Simulation summary

The (101) surface of Mn2NiAl3 (P4/mmm, no. 123) (t_film = 8.0 Å) was studied in HISS, where its electronic density of states near the Fermi level (within about 0.2 eV) equals 0.289 states/eV per atom, its DOS spin polarization near E_F equals 2.93 % and its largest on-site spin moment equals 4.397 μB.

The (11-20) surface of PdCo2NiGe2 (P3m1) (8.0 Å film) was studied in EV93, where its electronic density of states near the Fermi level (within about 0.2 eV) equals 0.726 states/eV per atom, its DOS spin polarization near E_F equals -28.86 % and its largest on-site spin moment equals 1.362 μB.

Within r2SCAN, the (10-10) surface of MgLaAu2Zn2 (P-3m1, no. 164) (t_film = 11.6 Å) is found to have an electronic density of states near the Fermi level (within about 0.2 eV) of 0.614 states/eV per atom.

Within LDA, the (001) surface of oP10-chromium tetraboride (t_film = 7.1 Å) is found to have an electronic density of states near the Fermi level (within about 0.2 eV) of 0.378 states/eV per atom, a DOS spin polarization near E_F of -12.72 % and a largest on-site spin moment of 1.057 μB.

FePt2Ga (I4/mmm, no. 139) was studied in HSE06, where its electronic density of states near the Fermi level (within about 0.2 eV) equals 0.226 states/eV per atom.

Within BLYP, the (11-20) surface of palladium(II) sulfide (P6_3/mmc, no. 194) (t_film = 7.2 Å) is found to have an electronic density of states near the Fermi level (within about 0.2 eV) of 0.565 states/eV per atom.

Within PBEsol, TaV3Ga2C2 (P3m1, no. 156) is found to have an electronic density of states near the Fermi level (within about 0.2 eV) of 0.543 states/eV per atom.

A slab cut parallel to the (100) plane of LaPdSb2 (≈9 Å thick, Sb → Sn substitution at the outermost Sb sites) was studied in r2SCAN (remark: doubtful), where its electronic density of states near the Fermi level (within about 0.2 eV) equals 0.438 states/eV per atom.

The (110) surface of V2MoPd (P4/mmm, no. 123) (t_film = 10.8 Å) was studied in r2SCAN+SOC, where its electronic density of states near the Fermi level (within about 0.2 eV) equals 1.008 states/eV per atom.

Within HISS+SOC, a slab cut parallel to the (100) plane of CaPtAl (≈7 Å thick, Al → Ga substitution at the outermost Al sites) is found to have an electronic density of states near the Fermi level (within about 0.2 eV) of 0.338 states/eV per atom.

AuSb (R-3m, no. 166) was studied in r2SCAN, where its electronic density of states near the Fermi level (within about 0.2 eV) equals 0.450 states/eV per atom and its Fermi-surface average of v_F equals 9.784 10⁵ m/s.

Within HSE06, the (0001) surface of CoNi3Cu2 (P-3m1) (12.2 Å film) is found to have an electronic density of states near the Fermi level (within about 0.2 eV) of 0.301 states/eV per atom, a DOS spin polarization near E_F of -8.74 % and a largest on-site spin moment of 2.234 μB.

A (110) film of HfZrCSi (about 12 Å thick (on the ordered crystal's own axes), with Al for the outermost Si) was studied in HSE06, where its electronic density of states near the Fermi level (within about 0.2 eV) equals 0.379 states/eV per atom.

The (11-20) surface of La4InGa3 (R-3m, no. 166) (t_film = 13.3 Å) was studied in HSE12s (remark: doubtful: the cell's symmetry or starting geometry may have kept it from a lower structure), where its electronic density of states near the Fermi level (within about 0.2 eV) equals 0.574 states/eV per atom.

Within r2SCAN, Mg6CuZn (I4/mmm) is found to have an electronic density of states near the Fermi level (within about 0.2 eV) of 0.349 states/eV per atom.

Within HSE06, the (010) surface of Ag3SF2 (Immm) (4.9 Å film) is found to have an electronic density of states near the Fermi level (within about 0.2 eV) of 0.198 states/eV per atom.

Within r2SCAN, a slab cut parallel to the (110) plane of ScAg8Zn2 (with a thickness of about 8 Å, orientation given in the ordered crystal's own axes) is found to have an electronic density of states near the Fermi level (within about 0.2 eV) of 0.423 states/eV per atom.

Within WC, a slab cut parallel to the (100) plane of NiAu2In (film thickness ca. 8 Å, Miller indices {110} referred to the underlying tetragonal lattice) (remark: doubtful) is found to have an electronic density of states near the Fermi level (within about 0.2 eV) of 0.555 states/eV per atom.

Within r2SCAN, the (101) surface of Mg2Y3Sc (P4/mmm, no. 123) (t_film = 7.0 Å) is found to have an electronic density of states near the Fermi level (within about 0.2 eV) of 1.476 states/eV per atom.

The (100) surface of Ni3Cu4 (C2/m, no. 12) (t_film = 10.8 Å) was studied in r2SCAN, where its electronic density of states near the Fermi level (within about 0.2 eV) equals 0.743 states/eV per atom, its DOS spin polarization near E_F equals -50.33 % and its largest on-site spin moment equals 0.810 μB.

The (0001) surface of Ir3Cu2 (R-3m) (10.7 Å film) was studied in r2SCAN+SOC, where its electronic density of states near the Fermi level (within about 0.2 eV) equals 1.294 states/eV per atom.

The (001) surface of MnP-type NiSi (Pnma) (11.0 Å film) was studied in PBEsol, where its electronic density of states near the Fermi level (within about 0.2 eV) equals 0.387 states/eV per atom.

Within r2SCAN+D3(BJ), a nanosheet of VTeSe4 (C2/m, no. 12) (layer count 3) is found to have an electronic density of states near the Fermi level (within about 0.2 eV) of 0.212 states/eV per atom, a DOS spin polarization near E_F of 50.86 % and a largest on-site spin moment of 1.548 μB.

Within N12, the (110) surface of Ti2Nb2CN3 (P4mm, no. 99) (t_film = 6.5 Å) is found to have an electronic density of states near the Fermi level (within about 0.2 eV) of 0.453 states/eV per atom.

Within PBEsol, the (001) surface of MgYPd (Pnma, no. 62) (t_film = 4.3 Å) (remark: doubtful) is found to have an electronic density of states near the Fermi level (within about 0.2 eV) of 0.506 states/eV per atom.

Within HSE12, the (110) surface of NbW2Mo (F-43m, no. 216) (t_film = 6.7 Å) is found to have an electronic density of states near the Fermi level (within about 0.2 eV) of 0.721 states/eV per atom.

A slab cut parallel to the (100) plane of PdAu4Ag3 (approximately 10 Å in thickness, {110}-oriented in the parent tetragonal frame, lithium in place of the outermost silver) was studied in HISS, where its electronic density of states near the Fermi level (within about 0.2 eV) equals 0.226 states/eV per atom.

Within WC, the (100) surface of Zr3Ga7 (C2/m, no. 12) (t_film = 15.0 Å) is found to have an electronic density of states near the Fermi level (within about 0.2 eV) of 0.412 states/eV per atom.

The (001) surface of Nb3Ru (Cmcm) (9.0 Å film) was studied in LDA, where its electronic density of states near the Fermi level (within about 0.2 eV) equals 1.016 states/eV per atom.

Pd2CuSn4 (R-3m, no. 166) was studied in PBEsol, where its electronic density of states near the Fermi level (within about 0.2 eV) equals 0.366 states/eV per atom.

The (110) surface of VNi2Zn (P4/mmm, no. 123) (t_film = 9.0 Å) was studied in mBEEF, where its electronic density of states near the Fermi level (within about 0.2 eV) equals 0.719 states/eV per atom.

Within r2SCAN+SOC, La6RuSn2 (P-62m, no. 189) is found to have an electronic density of states near the Fermi level (within about 0.2 eV) of 1.068 states/eV per atom.